r2SCAN run on zinc aluminum selenide (ZnAl2Se4) (space group #6) finished: net magnetic moment = 0.00 μB per atom
PBE run on Li5Al2Cr3O10 (space group P-1) finished: net magnetic moment = 0.15 μB per atom
PBE run on zirconium(I) bromide (ZrBr) (space group #160) finished: net magnetic moment = 0.00 μB per atom
r²SCAN+rVV10 run on NaPt2S3 (space group #166) finished: net magnetic moment = 0.00 μB per atom
r2SCAN run on BeCu4Se4 (space group #111) finished: net magnetic moment = 0.00 μB per atom
r2SCAN run on WMnFeB2 (space group Cmmm) finished: net magnetic moment = 0.00 μB per atom
r2SCAN run on Ba5H2O10 (space group #1) finished: net magnetic moment = 0.00 μB per atom
r2SCAN run on CaGa3Lu3Mg2 (space group #38) finished: net magnetic moment = 0.00 μB per atom
r²SCAN+rVV10 run on C3Gd2Ta2 (space group #166) finished: net magnetic moment = 0.00 μB per atom
PBE run on NbTaTi2 (space group #216) finished: net magnetic moment = 0.33 μB per atom
r2SCAN run on CdGa2Zr4 (space group #65) finished: net magnetic moment = 0.00 μB per atom
r²SCAN+rVV10 run on Br5Cs3Zn (space group #140) finished: net magnetic moment = 0.00 μB per atom
r2SCAN run on BaFIrSb (space group #123) finished: net magnetic moment = 0.00 μB per atom
r²SCAN+rVV10 run on NiSiTe (space group #166) finished: net magnetic moment = 0.00 μB per atom
r²SCANh run on AlSbTe (space group Pm) finished: net magnetic moment = 0.00 μB per atom
r2SCAN run on RbAuO (space group I4/mmm) finished: net magnetic moment = 0.00 μB per atom
r2SCAN run on CaKNaSn (space group #129) finished: net magnetic moment = 0.00 μB per atom
r2SCAN run on GdScS3 (space group Pnma) finished: net magnetic moment = 0.00 μB per atom
r²SCAN+rVV10 run on Mn3Rh4Sb3 (space group #44) finished: net magnetic moment = 1.25 μB per atom
r2SCAN run on Al2Au2Sn (space group #194) finished: net magnetic moment = 0.00 μB per atom
r²SCAN+rVV10 run on I3IrSr3 (space group #214) finished: net magnetic moment = 0.00 μB per atom
r2SCAN run on TaCo7P2 (space group I4/mmm) finished: net magnetic moment = 0.00 μB per atom
HSE06 run on trisodium phosphide (Na3P) (space group #225) finished: net magnetic moment = 0.00 μB per atom
r2SCAN run on OsSc (space group #221) finished: net magnetic moment = 0.00 μB per atom
r2SCAN run on BaF6Th (space group #187) finished: net magnetic moment = 0.00 μB per atom
r2SCAN run on PtSiSr (space group #14) finished: net magnetic moment = 0.00 μB per atom
r2SCAN run on BHfRu7 (space group #51) finished: net magnetic moment = 0.00 μB per atom
r2SCAN run on AuIn2 (space group R-3m) finished: net magnetic moment = 0.00 μB per atom
r2SCAN run on Au2Mn6Sn (space group #129) finished: net magnetic moment = 0.00 μB per atom
r2SCAN run on KN2Ta (space group #129) finished: net magnetic moment = 0.00 μB per atom
r2SCAN run on Fe4Si3Ti (space group #229) finished: net magnetic moment = 0.00 μB per atom
r²SCAN+rVV10 run on NaNbO8V2 (space group #11) finished: net magnetic moment = 0.00 μB per atom